First-principles data

At the DFT (r2SCAN) level, CaMnO3 [R-3] shows a largest atom-resolved magnetic moment of 2.51 Bohr magnetons, a spontaneous magnetization of 0.00 T and a min(E_non-FM) − EFM of -39 meV per magnetic atom. In the lab, CaMnO3 (orthorhombic perovskite, Pnma) shows an ordered moment of 2.75 μB (for Mn).
At the hybrid DFT (HSE06) level, ErMn2O5 (erbium manganese oxide) [Pbam, No. 55] (remark: 4f moments left out) shows a largest atom-resolved magnetic moment of 3.25 Bohr magnetons, a spontaneous magnetization of 0.00 T and a min(E_non-FM) − EFM of -16 meV per magnetic atom. Experiment gives ErMn2O5 (phase not stated) an ordered moment of 6.9 μB (for Er, 1.5 K, sinusoidal order, neutron diffraction).
At the DFT (r2SCAN) level, ScMnSi (scandium manganese silicide) [P-62m, No. 189] shows a magnetic moment per atom of 0.00 μB per atom.
At the DFT (r2SCAN) level, Ca26NiO27 (calcium nickel oxide) [Fm-3m, No. 225] (remark: the magnetic order is undecided) shows a largest atom-resolved magnetic moment of 1.66 Bohr magnetons, a spontaneous magnetization of 0.03 T and a min(E_non-FM) − EFM of 0.0 meV per magnetic atom.